When MoAg intermetallic (space group #51) is calculated with DFT (PBE), the E<sub>f</sub> is 0.51 eV/atom.
When Nb<sub>4</sub>Al<sub>2</sub>CN (space group #164) is calculated with PET-MAD-S 1.6 (machine-learned potential), the E<sub>f</sub> is -0.70 eV/atom.
We ran DFT-LDA on hafnium tin sulfide (HfSnS<sub>4</sub>) (space group #82) (remark: doubtful: it relaxed to a cell whose proportions differ from the given one's by over 8%) and found that its E<sub>f</sub> is -0.81 eV/atom.
When SbBN<sub>2</sub> (space group #115) is calculated with DFT (PBEsol), the E<sub>f</sub> is 0.27 eV/atom.